Computed values

Ag2Li2Ta3NbO12 (R3) | SevenNet-0 (machine-learned potential) | K0 104 GPa
Cs2Ag2SiGeO6 (#5) | MACE-MPA-0+D3(BJ) (machine-learned potential) | K0 41 GPa
BiSbTe3 (R3m) | LDA | K0 42 GPa
AsTaF8 (Cmmm) | PET-MAD-S 1.6+D3(BJ) (machine-learned potential) | K0 20 GPa
Mo-Fe-Cd-Al compound MoFeCdAl9 (#187) | PET-OMat-S (machine-learned potential) | K0 58 GPa
BAlAsSb (#25) | PBE | K0 75 GPa
Sn4S7Se (#6) | SevenNet-l3i5+D3(BJ) (machine-learned potential) | K0 33 GPa
PtSn (Pm-3m), on the lattice of CoSn | LDA | K0 441 GPa
Mo6SbSe8 (#148) | GFN1-xTB (tight binding) | K0 59 GPa
SnGeO4 (#65) | PBEsol | K0 210 GPa
hafnium silicate (HfSiO4) (#65) | PBE | K0 241 GPa
HfPI (#156) | PBE+D3(BJ) | K0 33 GPa